Computed values

r²SCAN+rVV10 shifted to the HSE06 gap predicts that monoclinic Ge1 Sc1 Se3 Tl1 (P21/m, No. 11) has a refractive index n at 52° from [100] (λ = 589 nm) of 3.35, a 589 nm refractive index for polarization 34° off the c-axis of 3.38 and a refractive index for 589 nm light polarised parallel to the b-axis of 3.95.